DFT results

HSE run on Co5AlSi4 (P4/mmm) finished: calculated E_g = 0.00 eV
HSE run on CdPb₄Se₅ (I4/mmm, no. 139) finished: calculated E_g = 0.83 eV
HSE run on Ga₆AlN₃As₄ (Imm2, no. 44), under +3.38% shear between [010] and [001] finished: calculated E_g = 0.41 eV
rSCAN run on In₃Sb₂As (I4̄m2, no. 119) finished: calculated E_g = 0.00 eV
HSE run on DyAuPd₄ (F4̄3m, no. 216) finished: calculated E_g = 0.00 eV
r²SCAN+D3(BJ) run on C5H9NO3S (P1), at 1.5 GPa finished: calculated E_g = 4.44 eV
HSE12 run on ScCrW₄ (Cm, no. 8), pressure: 6 GPa finished: calculated E_g = 0.00 eV
TASK run on MgCdZn2S4 (R3m), +1.5% biaxial strain in the (0001) plane finished: calculated E_g = 3.26 eV
r²SCAN run on Sr₂Cu₃O₅ (Immm, no. 71), under +2.25% shear between [010] and [001] finished: calculated E_g = 0.00 eV
QSGW run on zinc aluminate (P4̄2m, no. 111), lattice fixed to that of CdAl₂O₄ finished: calculated E_g = 6.34 eV
LDA run on Ni₈Zn (I4/mmm, no. 139), uniaxial strain ∥ [110]: +2% finished: calculated E_g = 0.00 eV
HSEsol run on Tl₂MnSnTe₄ (I4̄2m, no. 121) finished: calculated E_g = 1.01 eV
HSE run on dicobalt boride (I4/mcm, no. 140), uniaxial strain ∥ [110]: +1% finished: calculated E_g = 0.00 eV [experiment: unstrained Co2B (I4/mcm): band gap 0 eV (a metal, no gap)]
r²SCAN run on Sr₂GeO₂S₂ (C2/m, no. 12) finished: calculated E_g = 2.67 eV
r²SCAN run on BaInVF₆ (P3m1, no. 156), magnetic ordering: UUD finished: calculated E_g = 1.12 eV
sX-LDA run on ordered GaTe₀.₅S₀.₅ (R3m, no. 160), uniaxial strain ∥ [11̄00]: -1% finished: calculated E_g = 1.04 eV
HSE12 run on In2AlNAs2 (P-3m1) finished: calculated E_g = 0.00 eV
HSE run on BaRa₂Ga₃Si₃H₃ (R3, no. 146), lattice fixed to that of BaRa₂Al₃Si₃H₃ finished: calculated E_g = 1.12 eV
r²SCANh run on Cd₆S₅Te (R3, no. 146) finished: calculated E_g = 1.94 eV
PBEsol+DMFT run on CuSnF6 (I4/m) finished: calculated E_g = 5.53 eV
GGA-PBEsol run on Co6LiZnGa4 (I4/mmm), +0.5% biaxial strain in the (100) plane finished: calculated E_g = 0.00 eV
r²SCAN run on Hf₅TaAlC₃ (P3m1, no. 156) finished: calculated E_g = 0.00 eV
HSE run on Sc₃Au₂Ga₄ (C2/m, no. 12) finished: calculated E_g = 0.00 eV
TM run on W₃Ni (Pm3̄n, no. 223), lattice fixed to that of Cr₃Ni finished: calculated E_g = 0.00 eV